Computed values

HSE06+D3(BJ) run on Cl on S's site with added H near the interface of amorphous HfO2 on monolayer MoS2, 1L-MoS2 side of interface 1, defect-interface separation 1.3 Å (remark: one site in one model; this method missed its lab check) finished: isotropic Mo-95 hyperfine coupling of the atom with the most spin (charge state 0) = 39.3 MHz